RPBE + transition-state theory with a kT/h prefactor run on O dangling bond (backed by one Si) near the interface of SiO2 on the polar faces of 4H-SiC, 3.3 Å into the amorphous SiO2 from interface 1, the Si face, (0001), of 4H-SiC against SiO2, total charge 0, reaction: O-H → bare O + H on a nearby anion (remark: one path at one site in one model; not checked against measurements) finished: base-10 logarithm of the zero-point-corrected forward rate in s⁻¹ at 125 °C = -16.8, base-10 logarithm of the zero-point-corrected forward rate in s⁻¹ at 400 °C = -4.5
RPBE + transition-state theory with a kT/h prefactor run on intact Si–O bond close to the interface between amorphous SiO₂ and the amorphous InGaZnO₄ beneath it (model 2), 2.1 Å into the amorphous SiO2 from interface 1, total charge 0, reaction: Si-O + a free H atom → Si• + H-O (remark: one path at one site in one model; an end point may not be fully relaxed; a higher saddle may be missing; more than one step, with one saddle converged; not checked against measurements) finished: base-10 logarithm of the zero-point-corrected forward rate in s⁻¹ at 125 °C = 3.3, base-10 logarithm of the zero-point-corrected forward rate in s⁻¹ at 400 °C = 7.5
r2SCAN + transition-state theory with a kT/h prefactor run on O vacancy near the SiO₂/Si₀.₇₅Ge₀.₂₅(001) interface, Si₀.₇₅Ge₀.₂₅ coherently strained to Si, 5.7 Å into the amorphous SiO2 from interface 1, total charge 0, reaction: Si-Si + H2O → Si-OH + H-Si (remark: one path at one site in one model; not checked against measurements) finished: base-10 logarithm of the zero-point-corrected forward rate in s⁻¹ at 125 °C = -4.1, base-10 logarithm of the zero-point-corrected forward rate in s⁻¹ at 400 °C = 3.1, log10(k_rev/s⁻¹) with zero-point energy correction at 125 °C = -27.0, log10(k_rev/s⁻¹) with zero-point energy correction at 400 °C = -10.5
r2SCAN + transition-state theory with a kT/h prefactor run on Ge dangling bond with three Ge back-bonds in the near-interface region of Ge(001) covered by GeO₂, 1.5 Å into the Ge from interface 2, total charge +1, reaction: Ge-H → bare Ge + H in a nearby bond (remark: one path at one site in one model; more than one step, with one saddle converged; a carrier stays in the bands, so the reacting atoms have another charge; not checked against measurements) finished: base-10 logarithm of the zero-point-corrected forward rate in s⁻¹ at 125 °C = -7.2, base-10 logarithm of the zero-point-corrected forward rate in s⁻¹ at 400 °C = 1.2
HISS + transition-state theory with a kT/h prefactor run on regular silicon-silicon bond close to the Si(001)/nitrided SiO₂ interface, 1.2 Å into the Si from interface 1, total charge 0, reaction: Si-Si + NH3 → Si-NH2 + H-Si (remark: one path at one site in one model; not checked against measurements) finished: base-10 logarithm of the zero-point-corrected forward rate in s⁻¹ at 125 °C = -14.3, base-10 logarithm of the zero-point-corrected forward rate in s⁻¹ at 400 °C = -2.9, log10(k_rev/s⁻¹) with zero-point energy correction at 125 °C = -6.7, log10(k_rev/s⁻¹) with zero-point energy correction at 400 °C = 1.5
HISS + transition-state theory with a kT/h prefactor run on a Si dangling bond (backed by two Si and one O) near the interface of La-doped HfO2/SiO2 on Si(001), 0.4 Å into the Si from interface 4, the lower (001) face of Si against SiO2, total charge 0, reaction: Si• + H2 → Si-H + H (remark: one path at one site in one model; the released atom ends up bonded, not free; the same calculation in HSE06 missed its lab check) finished: base-10 logarithm of the zero-point-corrected forward rate in s⁻¹ at 125 °C = 1.1, base-10 logarithm of the zero-point-corrected forward rate in s⁻¹ at 400 °C = 6.2, log10(k_rev/s⁻¹) with zero-point energy correction at 125 °C = -6.2, log10(k_rev/s⁻¹) with zero-point energy correction at 400 °C = 1.8
r2SCAN + transition-state theory with a kT/h prefactor run on an O vacancy near the interface of amorphous Al2O3 on amorphous InGa3Zn2O8, 1.7 Å into the amorphous InGa3Zn2O8 from interface 2, total charge +1, reaction: H in the O vacancy → the vacancy + H on a nearby anion (remark: one path at one site in one model; an end point may not be fully relaxed; not checked against measurements) finished: base-10 logarithm of the zero-point-corrected forward rate in s⁻¹ at 125 °C = -7.7, base-10 logarithm of the zero-point-corrected forward rate in s⁻¹ at 400 °C = 1.0
r2SCAN + transition-state theory with a kT/h prefactor run on near-interface Si dangling bond with two Si and one Ge back-bonds at SiO₂ on Si-strained Si₀.₅Ge₀.₅(001), 0.8 Å into the Si0.5Ge0.5 from interface 2, total charge 0, reaction: Si• + H2 → Si-H + H (remark: one path at one site in one model; the released atom ends up bonded, not free; the same calculation in HSE06 missed its lab check) finished: base-10 logarithm of the zero-point-corrected forward rate in s⁻¹ at 125 °C = 1.2, base-10 logarithm of the zero-point-corrected forward rate in s⁻¹ at 400 °C = 6.2